DFT results

Within DFT (PBE), CsBa2AsCl2 [P-6m2] (+1.5% uniaxial strain along [11-20]) is found to have a frequency of the lowest Γ-point optical mode (negative values denote imaginary frequencies) of 22.44 cm⁻¹.